First-principles data

When monoclinic ordered Sn0.5Ge0.5Se0.75Te0.25 (Pm) (ε_[010] = +0.8%, uniaxial) is calculated with rev-vdW-DF2, the electron effective mass m* is 0.20 m_0.

We ran r2SCAN meta-GGA on orthorhombic bismuth tungsten oxide Bi2WO6 (Cmce) (remark: doubtful) and found that its electron effective mass m* is 0.35 m_0.

We ran DFT (PBEsol) on MgZnO2 (Cm) (-1% biaxial strain in the (100) plane) and found that its electron effective mass m* is 0.27 m_0.

When tetragonal barium titanium tin oxide Ba2TiSnO6 (P4/mmm) is calculated with r2SCAN meta-GGA (remark: doubtful), the electron effective mass m* is 0.73 m_0.

When monoclinic magnesium zinc oxide MgZn5O6 (Cm) ((001) biaxial strain, ε∥ = -3.6%, ε⊥ = 0) is calculated with DFT (PBE), the electron effective mass m* is 0.20 m_0.

We ran PBE+D3(BJ) on Sb2SSeTe (R3m) (+1.5% biaxial strain in the (0001) plane, other dimensions held) (remark: doubtful) and found that its electron effective mass m* is 0.32 m_0.

We ran DFT (PBE) on SrAl2ZrO6 (R32) and found that its electron effective mass m* is 2.09 m_0.

We ran DFT (PBEsol) on an isolated sheet of ordered W0.5Mo0.5O3 and found that its electron effective mass m* is 0.47 m_0.

We ran vdW-DF2 on MnTe (Cmc21) (remark: doubtful: the k-points may have missed a band edge, or a crossing of bands) and found that its electron effective mass m* is 1.91 m_0.

When W3MoO12 (Amm2) (+1.2% uniaxial strain along [010]) is calculated with r2SCAN meta-GGA (remark: doubtful), the electron effective mass m* is 0.27 m_0.

When monoclinic ordered K0.5Rb0.5YCdAs2 (Cm) (-1.5% (001) biaxial strain) is calculated with DFT (PBE), the electron effective mass m* is 0.34 m_0.

When monoclinic yttrium scandium indium nitride Y3Sc2InN6 (P2/m) (ε_[100] = +0.75%, uniaxial) is calculated with DFT (PBE), the electron effective mass m* is 0.26 m_0.

We ran DFT (PBE) on monoclinic ordered Si2.5Ge0.5N4 (Pm) and found that its electron effective mass m* is 0.46 m_0.

We ran DFT (PBEsol) on trigonal ordered Ga0.5Al0.5N (P3m1) (-2% (0001) biaxial strain) and found that its electron effective mass m* is 0.25 m_0.

When Ba3Zr2SnO9 (P4/mmm) is calculated with DFT (PBE), the electron effective mass m* is 0.43 m_0.

When AlZr2NbO8 (I-4) (-3% uniaxial strain along [001]) is calculated with r2SCAN meta-GGA, the electron effective mass m* is 1.38 m_0.

When AlCl3 (C2/m) (+2.4% biaxial strain in the (001) plane, other dimensions held) is calculated with PBE+D3(BJ), the electron effective mass m* is 0.54 m_0.

When Al3GaSb2As2 (Fmm2) (-0.8% biaxial strain in the (001) plane) is calculated with DFT (PBE) (remark: doubtful), the electron effective mass m* is 0.07 m_0.

In the lab, MoS2 (P63/mmc) shows an electron mass of 0.85 m_e (approximate, electron-doped surface layer, density of order 1e13 cm-2, ARPES). We ran vdW-DF-cx on 3R-MoS2 (shear strain of +0.75% between the [0001] and [11-20] directions) (remark: doubtful: the result may have an error that comes from the set-up or the analysis) and found that its electron effective mass m* is 0.61 m_0.

When ferroelectric LiNbO3 (R3c) (-1% uniaxial strain along [11-20]) is calculated with DFT (PBEsol) (remark: doubtful), the electron effective mass m* is 1.20 m_0.

We ran r2SCAN+rVV10 on Li5Cl4Br (I4/mmm) and found that its electron effective mass m* is 0.45 m_0.

We ran r2SCAN meta-GGA on Pb2CrMoO8 (I-4m2) (on the lattice of Ca2CrMoO8) (remark: doubtful) and found that its electron effective mass m* is 0.80 m_0.

In the lab, Si3N4 (amorphous) shows an electron mass of 0.5 m_e (film, approximate value). When β-Si3N4 (P63/m) (+2% (0001) biaxial strain) is calculated with PBE+D3(BJ), the electron effective mass m* is 0.69 m_0.

When trigonal TiSiC2 (P3m1) is calculated with r2SCAN meta-GGA (remark: doubtful), the electron effective mass m* is 0.84 m_0.

When tetragonal hafnium tin oxide HfSn3O8 (I-42m) (lattice fixed to that of HfZr3O8) is calculated with DFT (PBEsol), the electron effective mass m* is 0.23 m_0.

When tetragonal rubidium silver oxide RbAgO (I4/mmm) (-1% (100) biaxial strain) is calculated with GLLB-SC, the electron effective mass m* is 0.64 m_0.

When ordered inverse spinel Mg2TiO4 (-3% (001) biaxial strain) is calculated with DFT (PBE), the electron effective mass m* is 3.11 m_0.

When In3AlGaN5 (Cm) is calculated with DFT (PBEsol), the electron effective mass m* is 0.07 m_0.

We ran WC on orthorhombic indium gallium aluminum phosphide InGaAl4P6 (C222) (ε_[010] = +1.5%, uniaxial) (remark: doubtful) and found that its electron effective mass m* is 0.35 m_0.

When alpha-V2O5 (-2.4% (001) biaxial strain) is calculated with DFT (PBEsol), the electron effective mass m* is 3.09 m_0.

We ran PBE+D3(BJ) on trigonal HfPtS2Se2 (P3m1) (ε_[1-100] = -1%, uniaxial) (remark: doubtful: the gap is so narrow that the bands may be inverted) and found that its electron effective mass m* is 0.48 m_0.

We ran mBJ on rhombohedral ordered Mg0.5Cd0.5Si0.5Ge0.5O3 (R3) and found that its electron effective mass m* is 0.40 m_0.